| formula | case | theory | remark | result |
|---|---|---|---|---|
| bare Cu(100) | Xe atom (bonded to Cu of the surface) of reacted XeF2 (split into Xe (on Cu) and 2 × F (on Cu)), coverage 0.99 per nm² | PBEsol ΔSCF on r2SCAN+rVV10 geometries | its lab check passed, but had no case like this; other products may be lower | binding energy of the Xe 3d5/2 photoemission line (zero at the Fermi level, calibrated using one measured line) 670.03 eV |
| Si(111), with one Cl on each top Si atom | Xe atom (no bond to the surface) of reacted XeF2 (split into Xe (with no bond to the surface) and 2 × F (on Si)), coverage 0.87 per nm² | r2SCAN ΔSCF on r2SCAN+rVV10 geometries | its lab check passed, but had no case like this; other products may be lower | Xe 3d5/2 binding energy (referenced to the vacuum level of the adsorbate-free surface, calibrated to one measured line) 675.11 eV |